Hf2MoAl3 (R-3m, #166) was studied in AM05, where its average volume per atom equals 17 Å^3/atom. NaLi2Sb (Fm-3m) was studied in PBEsol, where its directionally averaged lattice thermal conductivity κ_L at 300 K equals 3.878 W m⁻¹ K⁻¹ and its directionally averaged lattice thermal conductivity at 300 K without isotope scattering equals 3.987 W m⁻¹ K⁻¹. Within HSE06, KAu2PSe4 (I222, #23) (at 3 GPa) is found to have an average volume per atom of 26 Å^3/atom. Hg3ZnTe4 (Amm2) was studied in LDA, where its ΔH_f equals -0.2 eV per atom. LaScCu2 (Fm-3m, #225) was studied in PBEsol, where its frequency of the lowest Γ-point optical mode (negative values denote imaginary frequencies) equals 59.18 cm-1. Within PBEsol, Ca2PI (P-3m1, #164) is found to have a stiffness matrix element C13 of 10.44 GPa, a stiffness matrix element C33 of 77.77 GPa, a stiffness matrix element C44 of 5.60 GPa, a ν_H of 0.313, a longitudinal sound velocity v_l (polycrystalline) of 3.982 km/s and a shear sound speed (polycrystalline) of 2.078 km/s. HgAl4Sb4S (R3m) was studied in PBEsol (remark: without LO-TO splitting), where its highest optical phonon frequency at Γ equals 435 cm-1. NbWSi (Fmmm, #69) was studied in r²SCAN, where its ΔH_f equals -0.4 eV per atom. Within r²SCAN, CdZn3Se3Te (Pmm2, #25) is found to have an average volume per atom of 26 Å^3/atom. Within r2SCAN+rVV10, Mn2CoAl (F-43m, #216) (under biaxial strain of +1.5% in the (110) plane) is found to have an E_strained − E_unstrained of 5.345 meV per atom and an average in-plane normal stress (+ tensile, − compressive) of 4.348 GPa. RhCu5 (P4/mmm, #123) was studied in r²SCAN, where its N(E) within ~0.2 eV of E_F equals 0.637 states/eV per atom. WNb2CN2 (Amm2, #38) was studied in HSE06 (remark: doubtful: it includes the strain energy of another functional's geometry), where its ΔH_f equals -0.8 eV per atom. InAl2P2As (I-4m2, #119) was studied in PBEsol+D3(BJ), where its ΔH_f equals -0.3 eV per atom. Ce2O2S (P-3m1, #164) (constrained to the Sm2O2S lattice) was studied in HSE06 (remark: doubtful), where its theoretical band gap equals 1.9 eV. Within mBEEF, LaRuSi3 (I4mm, #107) is found to have a ΔH_f of -0.7 eV per atom. BaSrMgAs2 (Cmc21) was studied in TASK, where its directionally averaged hole effective mass (harmonic mean) equals 0.651 m₀. Within PBEsol, Ba3Y (Cmmm) is found to have a ΔH_f of 0.2 eV per atom. Within HSE06+D3(BJ), As4O2S2TeSe (Cm, #8) is found to have a ΔH_f of -0.4 eV per atom. Within r²SCAN, RuGe2 (C2/m, #12) is found to have a shortest bond length from Ru to its first coordination sphere of 2.491 Å and a largest Ru–ligand distance in the first coordination shell of 3.091 Å. Within LDA, SrBaTi2N4 (P4mm, #99) (remark: doubtful: it includes the strain energy of another functional's geometry) is found to have a ΔH_f of -1.7 eV per atom. Within B1WC, InSnI2Br (Cm, #8) is found to have a theoretical lowest direct bandgap of 2.049 eV. PbCdSe2 (P4/nmm) was studied in r²SCAN, where its electron effective mass m* equals 0.30 m₀. Within PBEsol, hexagonal close-packed Os is found to have a bulk elastic modulus of 445 GPa. In the lab, it shows a bulk modulus of 400 GPa (hcp, approximate value). SiSn (P63mc, #186) was studied in PET-OMat-S (machine-learned potential), where its average volume per atom equals 28 Å^3/atom.